Calculated properties

r²SCAN+rVV10 run on BiNiSe (P213) (remark: the magnetic order is undecided) finished: net spin moment = 0.0 μB/atom
r²SCANh run on ZrAg₄₀Si₇O₃₂ (Cm, #8) finished: net spin moment = 0.0 μB/atom
r²SCAN+rVV10 run on lithium chloride (P6₃mc, #186) finished: net spin moment = 0.0 μB/atom
r2SCAN run on Al₇Mg₆ (R-3m, #166) finished: net spin moment = 0.0 μB/atom
r²SCAN+rVV10 run on Bi3OTe3 (P63/m) finished: net spin moment = 0.0 μB/atom
r²SCAN+U run on La2MoO5 (P4/m) finished: net spin moment = 0.0 μB/atom
r²SCAN+rVV10 run on InScS₃ (Fddd, #70) finished: net spin moment = 0.0 μB/atom
r²SCAN+U run on Sr2FeUO6 (P21/c) finished: net spin moment = 0.0 μB/atom
r2SCAN run on PtBa₈O₂ (C2/m, #12) (remark: the magnetic order is undecided) finished: net spin moment = 0.1 μB/atom
B3LYP run on Zn₁₅MgO₁₆ (Cm, #8) finished: net spin moment = 0.0 μB/atom
r²SCAN+rVV10 run on Sn2Te2Se (Pnma) finished: net spin moment = 0.0 μB/atom
r²SCAN+rVV10 run on ZnCu₃Mg₂ (R-3m, #166) finished: net spin moment = 0.0 μB/atom
r2SCAN run on GaScO₃ (C2/m, #12) finished: net spin moment = 0.0 μB/atom
r2SCAN run on Sn₂Rh₂Sr₃ (Pbcm, #57) finished: net spin moment = 0.0 μB/atom
r2SCAN run on Al₁₃Cr₄Si₄ (F-43m, #216) finished: net spin moment = 0.1 μB/atom
r2SCAN run on La₂BaO₄ (Fd-3m, #227) finished: net spin moment = 0.0 μB/atom
r²SCAN+rVV10 run on 2H-CdI2 (P-3m1) finished: net spin moment = 0.0 μB/atom
r2SCAN run on ScPt2B (P6222) finished: net spin moment = 0.0 μB/atom
r2SCAN run on VTi₆O₁₂ (R-3, #148) finished: net spin moment = 0.3 μB/atom
HSE06+D3 run on BiSiSe3 (P-31m) finished: net spin moment = 0.0 μB/atom
r2SCAN run on iron monoboride (Cmcm, #63) finished: net spin moment = 1.0 μB/atom [expt.: FeB (Pnma): saturation moment per atom 0.56 μB (extrapolated to 0 K)]
r²SCAN+rVV10 run on Bi₃SiS₆ (Cmc2₁, #36) finished: net spin moment = 0.0 μB/atom
r²SCAN+rVV10 run on VTeSe (P3m1, #156) (remark: the magnetic order is undecided) finished: net spin moment = 0.4 μB/atom
r2SCAN run on Nb₅Sr₄O₁₅ (C2/m, #12) finished: net spin moment = 0.0 μB/atom